* the aqueous equilibrium [Cu(H2O)6]²⁺ + C2H2N3⁻ ⇌ [Cu(C2H2N3)(H2O)5]⁺ + H2O, ligand, in any protonation state: 1,2,4-triazole: PBE0-D3(BJ)/SMD//B3LYP-D4 with 12 explicit outer waters (remark: the same calculation in ωB97M-V/SMD missed its lab check; the method's mean absolute error on like measurements is 2.2 log units) log10 K_assoc at T = 25 °C 9.2
* the aqueous equilibrium [Fe(H2O)6]³⁺ + C2H3N ⇌ [Fe(C2H3N)(H2O)5]³⁺ + H2O, ligand, in any protonation state: acetonitrile: ωB97M-V/SMD//B3LYP-D4 with 12 explicit outer waters (remark: this method missed its lab check; the method's mean absolute error on like measurements is 1.8 log units; a structure keeps a stray imaginary mode) log10 K_assoc at T = 25 °C -2.5, ΔG°_rxn(25 °C) 14.3 kJ mol⁻¹